Simulation summary

Q: What does r2SCAN give for Co3Pt2O7 in P3 (remark: the magnetic order is undecided)?
A: The largest atomic moment is 2.48 μB, the size of the spin polarisation at Fermi level is 45 % and the lead of parallel spins over the best other order is -2 meV per magnetic atom.

Q: What does r2SCAN+DMFT at 600 K with U = 3 eV, J = 0.4 eV and a fixed double counting give for intermetallic Ni₂Pd₃ in P3̄m1 (u: 3.0, j: 0.4, double counting: fixed, bands: r2scan, kelvin: 600)?
A: The magnetic ions' share of the states at the poorer edge of the gap by DMFT, taken as 0 if there is no gap or a wide band sets it is 0.00 %.

Task: estimate the r2SCAN result for the (101) face of Ra₄Bi₂O₉ (radium bismuth oxide) in P1̄ (remark: may be polar).
Answer: surface energy 0.78 J/m2

Task: estimate the r2SCAN+rVV10 result for PbAu₂O₅ (lead gold oxide) in C2/c.
Answer: density 10.57 g/cm³, energy above competing phases 146 meV/atom and cohesive energy 3.53 eV/atom

Task: estimate the r2SCAN+rVV10 result for Sn₂PO₄Cl in Cmcm.
Answer: net magnetic moment 0.00 μB/atom

Task: estimate the optB86b-vdW result for SiSe in R3m.
Answer: theoretical band gap 0.00 eV

Q: What does r2SCAN give for intermetallic Cu₆ZnSn in I4₁/amd?
A: The volume is 13.0 Å³/atom.

Q: What does r2SCAN give for Na₂VMnH₆ (sodium vanadium manganese hydride) in Fm3̄m?
A: The net magnetic moment is 0.00 μB/atom.

Q: What does r2SCAN give for CoGe₂ (cobalt germanide) in Fm3̄m?
A: The theoretical band gap is 0.00 eV.
As measured, CoGe2 (phase not stated) has a band gap of 0 eV (metallic, no gap).

Task: estimate the r2SCAN result for KAg₂F₆ (potassium silver fluoride) in P4/m.
Answer: net magnetic moment 0.00 μB/atom

Task: estimate the r2SCAN+rVV10 result for ZnAl₂SnO₅ (zinc aluminum tin oxide) in C2/m.
Answer: formation energy -2.49 eV/atom

Q: What does r2SCAN give for the (100) surface of TiTaCo6 in Fm-3m?
A: The surface energy is 2.55 J/m2.

Task: estimate the r2SCAN result for intermetallic TaWOs₄Al₂ (112) in P4/mmm.
Answer: surface energy 2.66 J/m2

Task: estimate the r2SCAN+U result for Ti2RuIr2SiO12 in Cmmm.
Answer: net magnetic moment 0.00 μB/atom

Q: What does r2SCAN give for PdPt9 in P4/m (remark: the magnetic order is undecided)?
A: The largest atomic moment is 0.27 μB, the magnetisation is 0.19 T, the size of the spin polarisation at Fermi level is 16 % and the lead of parallel spins over the best other order is 1 meV per magnetic atom.

Q: What does r2SCAN+U give for MgW₃O₈ (magnesium tungsten oxide) in C2/m?
A: The volume is 11.4 Å³/atom.